Simulation summary

RPBE gives S diffusion in bulk hcp Ru (remark: the same calculation in r2SCAN missed its lab check) an activation energy including any defect formation of 2.76 eV.
HSE gives a substitutional vanadium impurity at the Ge site in rutile germanium dioxide [P42/mnm] (in its lowest form at each charge) (remark: the supercell may bias an open shell's anisotropy; not checked against measurements) a transition level above the valence band top at a hydrostatic volume change of -1.5% (+1/0) of 0.738 eV, a transition level above the valence band top at a hydrostatic volume change of +1.5% (+1/0) of 0.751 eV, a transition level above the valence band top at -2% biaxial strain in the (001) plane (+1/0) of 0.679 eV, a transition level above the valence band top at +2% biaxial strain in the (001) plane (+1/0) of 0.885 eV, a transition level above the valence band top at -1% strain under uniaxial stress along [100] (+1/0) of 0.734 eV and a transition level above the valence band top at +1% strain under uniaxial stress along [100] (+1/0) of 0.760 eV.
HSE06 on r2SCAN geometries gives an O atom (bonded to 1 In and 3 Zn; 3.07 Å from the defect) at an O vacancy holding one H (charge -1; as H on metal; the missing O was bonded to 1 In and 3 Zn; nearest metals Zn at 1.9 Å, Zn at 2.1 Å, Zn at 2.1 Å, In at 2.2 Å and Zn at 3.1 Å) in indium zinc oxide (amorphous, 1 In per 3 Zn) (remark: such values missed their lab check; a learned potential made the glass; it may ionize in a larger cell; metals trap two of the electrons, and in HSE06 such forms are almost never as stable as charge +1) a quadrupole coupling C_Q of ¹⁷O of 4.11 MHz.
r2SCAN on HSE06 geometries predicts that Hf on Al's site next to interstitial H in theta-Al2O3 [C2/m] (charge -1, spin 1/2, on the Al site with 6 O at a mean 1.93 Å, about Cs symmetry, nucleus: O with 3 Al at 1.79 Å, 3.27 Å from the atom with the most spin) (remark: in a test radical the isotropic part was over 25% off the all-electron value) has an isotropic ¹⁷O hyperfine coupling a of -10.7 MHz and an axial ¹⁷O hyperfine coupling b (A∥ = a + 2b) of -1.84 MHz.
r2SCAN ΔSCF on r2SCAN+rVV10 geometries gives a surface Zr atom (bonded to 6 O; 1.9 Å below the adsorbate-free surface's top heavy atom) beside the adsorbed product of the step O-H* + (O)2Zr(NMe2)2* → (O)3Zr(NMe2)* + HNMe2 (earlier: Zr(NMe2)4 binds at O-H and loses NMe2 as HNMe2, then the grafted group loses NMe2 as HNMe2 to another O-H) on hydroxylated m-ZrO2(-111) at a bridging OH coverage of 4.5 nm⁻² (coverage 0.75 per nm²) (remark: its lab check passed, but had no case like this; its calibration, in a metal, may not carry over; the product may have lower forms; less sure for a transition metal in a compound) a core-level Zr 3d5/2 binding energy (from the vacuum level of the adsorbate-free surface, calibrated to one measured line) of 186.04 eV.
RPBE + harmonic transition-state theory on rescaled rev-vdW-DF2 geometries and vibrations predicts that outward diffusion of N at the stepped Ir(211) surface (the most weakly bound atom of an adsorbed layer of 9.6 N atoms/nm² (7 per cell), with the others left on the surface, from its most stable site up to 2.15 Å deep to that on the surface) (remark: not checked against measurements) has a log10 of the rate constant in s⁻¹ (200 °C) of 8.0, a log10 of the rate constant in s⁻¹ (300 °C) of 8.9 and a log10 of the rate constant in s⁻¹ (400 °C) of 9.6.
r²SCAN predicts that C interstitial near the Si(001) interface with Si4O5N2 (0.7 Å into the Si from interface 2, bonded to 1 H + 3 Si at charge +2, bonded to 3 Si at charge -2) (remark: one site in one model; includes a wider rearrangement of the stack; its rebonding leaves an atom further out short of a bond; the defect moves or rebonds away from this site; the same calculation in HSE06 missed its lab check) has an effective correlation energy U (charge 0) of 1.04 eV.
binary-encounter-Bethe (BEB) theory on G0W0 levels//ωB97X-D3(BJ) gives gaseous GeMe3(SiMe3) (name: trimethyl(trimethylsilyl)germane) (remark: not checked against measurements) an electron-impact ionization rate coefficient (Maxwellian electrons, kT = 2 eV) of 7.6e-16 m³/s, an electron-impact ionization rate coefficient (Maxwellian electrons, kT = 3 eV) of 6.1e-15 m³/s, an electron-impact ionization rate coefficient (Maxwellian electrons, kT = 5 eV) of 3.9e-14 m³/s and an electron-impact ionization rate coefficient (Maxwellian electrons, kT = 10 eV) of 2e-13 m³/s.
HSE06 on r2SCAN geometries predicts that an H atom (of a hydroxyl; nearest O at 1.013 and 1.58 Å; its O has Zn at 2.01 Å (which has 4 O), In at 2.12 Å (4 O), Zn at 2.18 Å (5 O)) at interstitial H (charge -1; as a hydroxyl; nearest metals In at 2.3 Å, Zn at 2.3 Å, Zn at 2.6 Å, In at 2.7 Å and In at 2.8 Å) in amorphous indium gallium zinc oxide with an atomic ratio of In:Ga:Zn = 3:1:1 (remark: such values missed their lab check, which had only other elements; a learned potential made the glass; it may ionize in a larger cell; metals trap two of the electrons, and in HSE06 such forms are almost never as stable as charge +1) has a quadrupole coupling C_Q of ²H of 0.165 MHz and a field-gradient asymmetry η of 0.08.
transition-state theory on r2SCAN+rVV10 with RPBE's prefactor predicts that a single vanadium atom on the (100) face of nickel (remark: this method missed its lab check on barriers; functionals disagree on its spin) has a rate per path of hopping in the easiest direction (25 °C) of 1800 s⁻¹, a rate per path of hopping in the easiest direction (100 °C) of 140000 s⁻¹, a rate per path of hopping in the easiest direction (250 °C) of 1.8e+07 s⁻¹ and a rate per path of hopping in the easiest direction (400 °C) of 2.8e+08 s⁻¹.
r2SCAN with HSE06 band edges gives Fe on Al's site in Ga7AlAs8 [F-43m] (an ordered alloy, in the growth that favours it most, with chemical potentials relative to the elements of -0.04 eV for Fe and -1.07 eV for Al) (remark: the defect may not keep this charge in a larger cell; not checked against measurements) a formation energy with Fermi level at valence band top (charge +1) of 0.96 eV.
rev-vdW-DF2 gives substitutional Mg at a lattice site 0.7 Å below the stepped Rh(211) surface a height of Mg above the clean surface's top atoms of -0.31 Å, a displacement of Mg from the lattice site of 0.43 Å, a distance from Mg to the nearest Rh of 2.70 Å, a Bader charge of Mg of 1.46 e and a largest displacement of a host atom of 0.06 Å.
rev-vdW-DF2 predicts that H substituting for one Co atom at a depth of 1.9 Å in Co/Si-terminated CoSi2(110) (H sits at the side of the vacancy, whose formation is included) has a height of H above the clean surface's top atoms of -1.66 Å, a displacement of H from the lattice site of 0.95 Å, a distance from H to the nearest Si of 1.72 Å, a Bader charge of H of -0.64 e and a largest displacement of a host atom of 0.11 Å.
RPBE//r2SCAN+rVV10 predicts that the etch step (*O)2SiF2 + FNO(g) → (*O)SiF3 + *ONO (FNO breaking the Si-O back bond) on α-quartz SiO2(0001) with 9.7 × 10¹⁴ F atoms/cm² (1.44 nm² cell) (remark: r2SCAN+rVV10 missed its lab check on barriers; a lower path may exist) has a reverse barrier of 0.41 eV.
HSE06 ΔSCF on r2SCAN+rVV10 geometries gives a Pt atom (bonded to 8 C) of intact adsorbed Pt(MeCp)Me3 on pristine (-111) facet of m-HfO2 (coverage 0.76 per nm²) (remark: its lab check passed, but had no case like this; its calibration, in a metal, may not carry over; less sure for a transition metal in a compound) a core-level Pt 4f7/2 binding energy (from the vacuum level of the adsorbate-free surface, calibrated to one measured line) of 79.08 eV.
LAK on r2SCAN geometries gives Sb-doped GaN (P63mc, 6.25% of N sites substituted, 2.7×10²¹ cm⁻³) (periodic array of neutral dopants, at the undoped r2SCAN lattice, no spin-orbit coupling) (remark: not checked against measurements) a band velocity relative to the undoped band's (corrected for the array's band folding, conduction band, at the level that one electron per dopant would reach) of 0.94, a spectral weight kept by the unfolded band (conduction band, at the level that one electron per dopant would reach) of 54 %, a share of the band on Sb (conduction band, at the level that one electron per dopant would reach) of 0.7 % and a share of the band on the replaced atom before doping (conduction band, at the level that one electron per dopant would reach) of 4.0 %.
GGA-PBEsol gives interstitial N at the (101) twin boundary in MnP-type NiSi (0.99 solute atoms per nm²) (remark: not checked against measurements; a lower structure may exist) a segregation energy from the same sort of site in bulk NiSi (negative if bound) (most stable site) of -1.54 eV.
GGA-PBEsol gives the band of the up-and-down vibration of H bonded to three Mo (mixed with the in-plane vibration of H bonded to three Mo; 2 modes per cell) at the reacting site after the step H2 → H* + H* (H2 dissociates at a bond to H) on Mo(110), with half a layer of O in threefold hollows (2×1) (1.1 nm² cell) (remark: not checked against measurements; the product may have lower forms) an infrared intensity (per cell, field normal to the surface) of 1.6 km/mol.
optB86b-vdW on r2SCAN geometries predicts that Mo migration by the vacancy mechanism in Ni2Al3 [P-3m1] (on Al's site, paired with a vacancy of Al) (remark: the same calculation in r2SCAN missed its lab check) has an activation energy of diffusion at a fixed vacancy concentration of 0.76 eV.
r2SCAN+rVV10 gives a substitutional Al impurity at the Cd site in Mg3CdTe4 [P-43m] (an ordered alloy) a unpaired electrons (charge +1) of 0.0, a unpaired electrons (charge 0) of 1 and a unpaired electrons (charge -1) of 0.0.
rev-vdW-DF2 predicts that dissociation of adsorbed CH3NH2 into adsorbed CH3 and NH2 on the Al-terminated (110) surface of D0₂₃ ZrAl3 has a C-N distance in the transition state (breaking bond) of 2.25 Å, a magnitude of the transition state's imaginary frequency (rigid slab) of 584 cm-1, a net Bader charge on the adsorbate in the transition state of -0.60 e and a zero-point correction to the forward barrier of -0.20 eV.
HISS + transition-state theory with r2SCAN prefactors predicts that interstitial chlorine in amorphous indium gallium oxide (In:Ga = 2:1) (mean over sites) (remark: a learned potential made the glass; not checked against measurements; a lower hop is often missed; one hop doesn't show how mobile it is) has a log10 of the lowest-barrier hop's rate per second (charge -1, Cl moves to another place, at 100 °C) of -4.6, a log10 of the lowest-barrier hop's rate per second (charge -1, Cl moves to another place, at 250 °C) of 0.4 and a log10 of the lowest-barrier hop's rate per second (charge -1, Cl moves to another place, at 400 °C) of 3.1.
r2SCAN+rVV10 gives the reaction Si-O + HBr → Si-Br + H-O of one molecule with one Si-O bond in amorphous SiOCN network in which 11% of the atoms are hydrogen (simulation cell Si40O40N18C10H14) (at one 1.63 Å bond picked for a low transition state, with the attacked Si bonded to 4 O, and the leaving O to 2 Si at an angle of 156° to the bond, in the product) (remark: the glass is a bond-switching model) a distance from the attacked Si to the leaving O of 2.39 Å, a distance from the attacked Si to the molecule's Br of 2.26 Å, a distance from the molecule's Br to the transferred H of 3.56 Å and a distance from the leaving O to the transferred H of 0.98 Å.
DD-PBE0 on HSE06 geometries predicts that a Ga-site vacancy complexed with a substitutional In impurity at the Ga site in α-gallium nitride (charge 0, spin 3/2, about Cs symmetry, nucleus: N with 3 Ga at 1.92 to 1.93 Å, 3.61 Å from the atom with the most spin, mean of 2 alike) has an isotropic ¹⁴N hyperfine coupling a of 11.4 MHz, an axial ¹⁴N hyperfine coupling b (A∥ = a + 2b) of 11.8 MHz, a quadrupole coupling eQVzz/h of ¹⁴N of 3.58 MHz and a net spin on the atom (in its Voronoi cell) of 0.766 electrons.
HSE06 on r2SCAN geometries gives a Ga atom (bonded to 4 O; 3.52 Å from the defect) at an O vacancy (charge 0; the missing O was bonded to 2 Ga and 2 Zn; nearest metals Zn at 1.6 Å, Zn at 1.6 Å, Ga at 1.9 Å, Ga at 2.5 Å and Ga at 3.5 Å) in gallium zinc oxide (amorphous, 2 Ga per 1 Zn) (remark: such values missed their lab check; a learned potential made the glass; the sign means little, as η is near 1) a quadrupole coupling C_Q of ⁷¹Ga of 11.9 MHz.
ωB97M-V//PBE0-D3(BJ) gives the gas-phase reaction ZrCl3(OiPr) → ZrCl3(OH) + propene (remark: not checked against measurements) a Gibbs energy of reaction at 500 K and 1 bar of -11 kJ/mol.
r2SCAN on HSE06 geometries gives a substitutional Pd impurity at the Si site in 4H-silicon carbide [P63mc] (4H polytype, charge 0, spin 1, on the hexagonal site of Si, about Cs symmetry, nucleus: Si with 4 C at 1.85 to 1.90 Å, 3.11 Å from the atom with the most spin, mean of 2 alike) (remark: the ground state is unsure; the isotropic part lacks core polarization) an isotropic ²⁹Si hyperfine coupling a of 8.11 MHz and an axial ²⁹Si hyperfine coupling b (A∥ = a + 2b) of -0.14 MHz.
r2SCAN-D4/SMD//B3LYP-D4 gives the splitting of the silicon model compound SiH(SiH3)2-SiH3 at the Si-Si bond by the HF2⁻ anion in water (1 further explicit water, etchant at 1 mol/L, an alternative to the lowest path found, associative path) (remark: this method missed its lab check; with so few waters the barrier may be far off) a Gibbs energy barrier at 25 °C (largest rise from the reactants or any minimum reached first) of 114.0 kJ/mol.
r2SCAN with HSE06 band edges + a polaron self-interaction correction predicts that a substitutional Gd impurity at the Sn site in zinc orthostannate [P4122] (remark: may be too deep; a charge may not be stable; the host's gap may be too narrow; the carriers probably lie mostly on the host's atoms; this method missed its lab check; 4f levels left out) has a transition level above valence band (0/-1) of 0.95 eV and a transition level below conduction band (0/-1) of 2.32 eV.
GGA-PBEsol predicts that the band of the twist of SiH2 bonded to C and Si (mixed with the bend of SiH bonded to two Ge and Si; rock of CH3 bonded to Si; one mode per cell) at the reacting site after the step SiH3CH3(g) → SiH2CH3* + H* (at the two atoms of one dimer (bare Si and bare Si)) on clean Si0.25Ge0.75(001)-2×1 (2.5 nm² cell) (remark: not checked against measurements; the product may have lower forms) has an infrared intensity (per cell, field normal to the surface) of 0.0 km/mol.
rev-vdW-DF2 gives an ordered monolayer of the amine C6H7N (R-NH2 → RNH2*, R = phenyl) on pristine (0001) facet of Ti (3.85 molecules per nm², 2 per cell) (remark: not checked against measurements; r2SCAN+rVV10's magnetism here may be an artefact; not every molecule is bonded to the surface; a ring has leant over, and binds through its carbons; without spin, though the layer may be magnetic) a reaction energy per molecule (from the uncoated surface and the gas, negative if favourable) of -2.38 eV and a reaction energy per area (from the uncoated surface and the gas, negative if favourable) of -9.2 eV/nm².
r2SCAN ΔSCF on r2SCAN+rVV10 geometries gives an N atom (bonded to 2 C and Zr; N-C 1.45 Å, N-Zr 2.06 Å) of intact adsorbed Zr(NEtMe)4 on bare Cu(111) (coverage 0.67 per nm²) (remark: not checked against measurements) a core-level N 1s binding-energy shift (relative to N bonded to 2 C and Zr in gaseous Zr(NEtMe)4, after adding the adsorbate-free surface's work function) of 0.05 eV, an initial-state part of the N 1s shift (relative to N bonded to 2 C and Zr in gaseous Zr(NEtMe)4, after adding the adsorbate-free surface's work function) of 1.98 eV and a final-state (screening) part of the N 1s shift (relative to N bonded to 2 C and Zr in gaseous Zr(NEtMe)4, after adding the adsorbate-free surface's work function) of -1.93 eV.